crystal; space group; functional; result
Al7Cu16Er6; Fm-3m, #225; r²SCAN; average vacancy-set energy 1.61 eV
Pd3BaSi; Imma, #74; r2SCAN+rVV10; bulk modulus B 99 GPa